PBEsol gives Co_5 cluster supported on a MoTe₂ monolayer (lowest-energy geometry found, no chemical reaction with the support) (remark: the same calculation in r2SCAN+rVV10 missed its lab check; an atom lies within the surface; rests on an intact structure that is metastable against reacting with the surface) an energy per atom relative to the bulk metal of 1.95 eV and a binding energy per atom against free atoms (positive if bound) of 3.87 eV.
RPBE//rev-vdW-DF2 gives the reaction Al(iPr-amd)(CH3)2* → Al(CH3)2* + iPr-amd* on Al-terminated Ni2Al3(10-11) (iPr-amd: N,N'-diisopropylacetamidinate) (remark: the saddle has no imaginary mode on a rigid slab; the barrier may be far too high, as the path may not begin at the reactant's lowest pose; the saddle is mainly another motion than the bond's breaking) an energy of the transition state relative to the gas-phase reactant of 0.82 eV.
r2SCAN+rVV10 predicts that the reaction Sn-O + H2 → Sn-H + H-O of one molecule with one Sn-O bond in amorphous SnO2 (at one 2.05 Å bond picked for a low transition state, with the attacked Sn bonded to 5 O, and the leaving O to 3 Sn at angles of 102° and 131° to the bond, at the transition state) (remark: a learned potential made the glass; other bonds change too; reducing the cations instead may be far more favourable; the H passes by way of another atom; the attacked bond doesn't fully break) has an imaginary wavenumber with the rest of the glass held still of 380 cm-1, a distance from the attacked Sn to the leaving O of 2.09 Å, a distance from the attacked Sn to the molecule's attacking H of 1.98 Å, a distance from the molecule's attacking H to the transferred H of 0.86 Å and a distance from the leaving O to the transferred H of 2.13 Å.
HSE06-D3(BJ)//r2SCAN+rVV10 with a CCSD(T) cluster correction predicts that the etch step Cl2(g) → Cl (near the surface, with no covalent bond to it) + Cl (on the site's own Si), with the surface's Si-Cl parted, which frees Cl, where Cl isn't free, but shares its unpaired electron with Cl, 2.6 Å away (the first reaction of Cl2 near the Si-N back bond (to *N) of (*N)2(*NH)SiCl) on β-Si3N4(0001) with 6.0 Cl and 6.0 NH per nm² (1.50 nm² cell) (remark: not checked against measurements) has an adsorption energy before reaction (negative if bound) of -0.21 eV.
binary-encounter-Bethe (BEB) theory on Hartree-Fock orbitals with an ωB97M-V threshold predicts that gaseous TeCl(OtBu) (name: (tert-butoxo)chlorotellurium) (remark: not checked against measurements) has a total electron-impact ionization cross section at 70 eV of 19.3 Å², a total electron-impact ionization cross section at 100 eV of 18.7 Å², a total electron-impact ionization cross section at 200 eV of 14.7 Å², a total electron-impact ionization cross section at 500 eV of 8.54 Å² and a total electron-impact ionization cross section at 1000 eV of 5.16 Å².
r2SCAN gives Ta₂N (P3̄m1, trigonal) (remark: not checked against measurements) a bulk ballistic conductance per area at 300 K (along [11-2-3]) of 0.868 ×10¹⁵ S/m².
PBEsol at r2SCAN's lattice gives interstitial H next to interstitial O in hexagonal La2O3 (P-3m1) (charge -1, at a 6-fold site of O, C2h symmetry, local vibrational mode: the 2nd highest of 5, an asymmetric O-H-O stretch) (remark: the structure may be metastable in r2SCAN) a harmonic wavenumber (70-site cell, one k-point) of 1326 cm-1.
G0W0@ωB97X-D3(BJ)//ωB97X-D3(BJ) gives gaseous TeO2Br (name: bromodioxotellurium) (remark: not checked against measurements) a binding energy of occupied level 1 (counted from the highest, with levels of like energy grouped) of 11.0 eV, a binding energy of occupied level 2 (counted from the highest, with levels of like energy grouped) of 11.0 eV, a binding energy of occupied level 3 (counted from the highest, with levels of like energy grouped) of 11.4 eV, a binding energy of occupied level 4 (counted from the highest, with levels of like energy grouped) of 11.6 eV, a binding energy of occupied level 5 (counted from the highest, with levels of like energy grouped) of 11.8 eV and a binding energy of occupied level 6 (counted from the highest, with levels of like energy grouped) of 12.0 eV.
HSE06 gives Ca on Al's site next to Sc on Al's site in wurtzite AlN (P63mc) (charge 0, spin 1/2, about C1 symmetry, nucleus: Al with 4 N at 1.86 to 1.90 Å, 1.9 Å from the atom with the most spin) (remark: the isotropic part lacks core polarization) an isotropic ²⁷Al hyperfine coupling a of -27.5 MHz and an axial ²⁷Al hyperfine coupling b (A∥ = a + 2b) of 0.83 MHz.
LDA gives anatase TiO₂ co-doped with 1 Nd on Ti and 1 F on O sites per 16 formula units (most stable of the configurations tested, unstressed, P1 space group, axes in the ideal anatase setting with a ≤ b) (remark: not checked against measurements; includes local shifts around the defects) a mean polar displacement of Ti along a of 0.009 Å, a mean polar displacement of Ti along b of 0.005 Å and a mean polar displacement of Ti along c of 0.028 Å.
r2SCAN+rVV10 gives a freestanding (001)-oriented Hf₀.₅Zr₀.₅O₂ thin film 6 cation layers thick, cut from the ferroelectric orthorhombic Pca2_1 phase (polar axis c, Hf and Zr in alternate planes, 1×2 cell, with 2 × (OH⁻ added on the positive face and H⁺ added on the negative face), doped with 1 Ta for Hf and 1 N for O per 53 Å² cell, dopants in the outermost cation layer at the polarization's positive face) (remark: not checked against measurements; includes a lasting rearrangement of the host; sensitive to the arrangement of H) a change on doping in the vacuum-level step (polarization's positive face minus polarization's negative face) of -0.44 eV.
LAK on r2SCAN geometries predicts that an In atom (bonded to 6 O; 2.69 Å from the defect) at interstitial H (charge -1; as a hydroxyl; nearest metals Zn at 2.6 Å, Ga at 2.7 Å, In at 2.7 Å, In at 2.7 Å and Zn at 3.1 Å) in amorphous InGaZnO_x (In/Ga/Zn molar ratio 2/1/1) (remark: such values missed their lab check, which had only other elements; a learned potential made the glass; it may ionize in a larger cell; metals trap two of the electrons, and in HSE06 such forms are almost never as stable as charge +1) has a quadrupole coupling C_Q of ¹¹⁵In of 200 MHz.
B3LYP-D4/C-PCM with no outer waters gives [Pt(C₂H₈N₂)(OH)₄] in aqueous solution (octahedral, singlet, ligand bound by 2 amine N; ligand, in any protonation state: ethylenediamine) a highest harmonic wavenumber of 3773 cm-1.
HSE06 ΔSCF predicts that a Ga atom (bonded to 1 O at 1.87 Å and 3 N at 1.92 to 2.07 Å; 2.8 Å from the defect's centre; 1.6 Å into the GaN from the interface) at an N vacancy with added 2 H (charge 0; spin moment 1 μB; 0.3 Å into the amorphous SiO2 from the interface) in a stack of SiO₂ layer on the (11̄00) surface of GaN (remark: atoms' shifts narrowly missed their lab check; one small model of the interface; the mean of any spin-split line; atoms move off their sites; a lower structure may be missing) has a core-level Ga 2p binding-energy shift (relative to the mean line inside the GaN without the defect) of 0.60 eV.
LAK on r2SCAN geometries predicts that a Zn atom (bonded to 4 O; 3.63 Å from the defect) at an O vacancy holding one H (charge +1; as H on metal; the missing O was bonded to 5 Zn; nearest metals Zn at 1.9 Å, Zn at 2.3 Å, Zn at 2.3 Å, Zn at 2.4 Å and Zn at 2.7 Å) in non-crystalline Ga-Zn oxide of metal composition Ga:Zn = 1:5 (remark: such values missed their lab check; a learned potential made the glass) has a quadrupole coupling C_Q of ⁶⁷Zn of -11.3 MHz.
ωB97M-V//ωB97X-D3(BJ) predicts that the gas-phase dissociative electron attachment e⁻ + Mo(CO)4(py) → Mo(CO)3(py)⁻ + CO (py: pyridine) (remark: not checked against measurements) has a thermochemical threshold energy at 0 K of 0.12 eV.